* O-site F dopant in a-InGaZnO₄ (270 K/ps quench), on the oxygen site formerly bound to gallium at 1.84 Å, zinc at 1.98 and 2.15 Å and indium at 2.20 Å: HSE06 (remark: a learned potential made the glass; not checked against measurements; one site in one model) Fermi level, counted upwards from the conduction band minimum, at which the ion takes two electrons and parts into a neutral O vacancy and a distant ion (charge +1) 0.49 eV
* O-site F dopant in amorphous InGaZnO (In/Ga/Zn = 2/3/1), O site, originally CN = 3 with r(O–Ga) = 1.86, 1.87 Å and r(O–In) = 2.30 Å: HISS (remark: a learned potential made the glass; not checked against measurements; one site in one model; includes a lasting rearrangement of the glass) Fermi level, counted upwards from the conduction band minimum, at which the ion takes two electrons and parts into a neutral O vacancy and a distant ion (charge +1) 0.31 eV
* F on O's site in amorphous Ga-Zn oxide (Ga:Zn = 1:1), at an O site originally bonded to Ga at 1.91 Å, Zn at 1.98 Å, Zn at 2.00 Å, Zn at 2.02 Å: HISS (remark: a learned potential made the glass; not checked against measurements; one site in one model) Fermi level, counted upwards from the conduction band minimum, at which the ion takes two electrons and parts into a neutral O vacancy and a distant ion (charge +1) 0.51 eV
* F on O's site in amorphous In-Ga-Zn oxide (In:Ga:Zn = 1:1:2), at an O site originally bonded to Ga at 1.82 Å, Zn at 1.96 Å, Zn at 1.97 Å: r2SCAN (remark: a learned potential made the glass; not checked against measurements; one site in one model) Fermi level, counted upwards from the conduction band minimum, at which the ion takes two electrons and parts into a neutral O vacancy and a distant ion (charge +1) 0.66 eV
* F on O's site in amorphous In-Ga-Zn oxide (In:Ga:Zn = 2:1:3), at an O site originally bonded to Zn at 1.94 Å, Zn at 1.97 Å, In at 2.12 Å, In at 2.27 Å: HISS (remark: a learned potential made the glass; not checked against measurements; one site in one model) Fermi level, counted upwards from the conduction band minimum, at which the ion takes two electrons and parts into a neutral O vacancy and a distant ion (charge +1) 0.28 eV
* O-site F dopant in amorphous InGaZnO (In/Ga/Zn = 2/1/1), O site with Ga–O = 1.84 Å, Zn–O = 1.86 Å and In–O = 2.14 Å before defect formation: HSE06 (relaxed in HSE06) (remark: a learned potential made the glass; not checked against measurements; one site in one model; includes a lasting rearrangement of the glass) Fermi level, counted upwards from the conduction band minimum, at which the ion takes two electrons and parts into a neutral O vacancy and a distant ion (charge +1) 0.73 eV
* O-site F dopant in amorphous InGaZnO (In/Ga/Zn = 2/1/2), site mean: HISS (remark: a learned potential made the glass; not checked against measurements; some of the neutral vacancies are shallow in r2SCAN, and may ionise in a larger cell) Fermi level, counted upwards from the conduction band minimum, at which the ion takes two electrons and parts into a neutral O vacancy and a distant ion (charge +1) 0.50 eV
* F on O's site in amorphous In-Ga oxide (In:Ga = 1:2), at an O site originally bonded to Ga at 1.82 Å, In at 2.10 Å, In at 2.21 Å: HISS (remark: a learned potential made the glass; not checked against measurements; one site in one model) Fermi level, counted upwards from the conduction band minimum, at which the ion takes two electrons and parts into a neutral O vacancy and a distant ion (charge +1) 0.12 eV
* F dopant at the O site of amorphous In-Ga-O with cation ratio In:Ga = 3:1, O site, d(In–O) = 2.06, 2.07, 2.10 Å in the defect-free cell: HISS (remark: a learned potential made the glass; not checked against measurements; one site in one model) Fermi level, counted upwards from the conduction band minimum, at which the ion takes two electrons and parts into a neutral O vacancy and a distant ion (charge +1) 0.82 eV
* O-site F dopant in a-Ga₂O₃, O site, d(Ga–O) = 1.82, 1.84, 1.89 Å in the defect-free cell: HSE06 (relaxed in HSE06) (remark: a learned potential made the glass; not checked against measurements; one site in one model) Fermi level, counted upwards from the conduction band minimum, at which the ion takes two electrons and parts into a neutral O vacancy and a distant ion (charge +1) -0.18 eV
* F on O's site in amorphous In-Ga-Zn oxide (In:Ga:Zn = 1:3:6), at an O site originally bonded to Zn at 1.97 Å, Zn at 1.97 Å, Zn at 1.98 Å, Zn at 2.07 Å: HSE06 (remark: a learned potential made the glass; not checked against measurements; one site in one model) Fermi level, counted upwards from the conduction band minimum, at which the ion takes two electrons and parts into a neutral O vacancy and a distant ion (charge +1) 0.52 eV
* F on O's site in amorphous In-Zn oxide (In:Zn = 5:1), at an O site originally bonded to Zn at 1.90 Å, In at 2.09 Å, In at 2.22 Å: HSE06 (relaxed in HSE06) (remark: a learned potential made the glass; not checked against measurements; one site in one model) Fermi level, counted upwards from the conduction band minimum, at which the ion takes two electrons and parts into a neutral O vacancy and a distant ion (charge +1) 1.77 eV